Simulation summary

compound & system & method & remark & result \\
\hline
fluorinated monoclinic HfO2(001), with 7.6 bridging F per nm², then modified (O replaced by 2 F: 0.9 per nm²) & recoil ejection of HfF from the surface, kick along the outward normal to the group HfF as a whole with ligands that it shared with its neighbours, which has 5 Hf-O, 1 Hf-F and 1 F-Hf bonds to the surface and whose Hf lies 2.23 Å below the highest atom, 1.06 nm² cell at 0 K & PBEsol on r2SCAN geometries & not checked against measurements & unrelaxed removal energy of neutral HfF (all atoms fixed) 21.47 eV \\
Si(111), with one H on each top Si atom, then modified (added HF: 2.6 per nm²) & recoil ejection of F from the surface, kick along the outward normal to the F atom, which has 1 F-Si bond to the surface and is outermost, 1.15 nm² cell at 0 K & r2SCAN+rVV10 on r2SCAN geometries & the same calculation in r2SCAN missed its lab check on differences between elements' cohesive energies & rigid dissociation energy for loss of neutral F (no atoms relaxed) 6.80 eV \\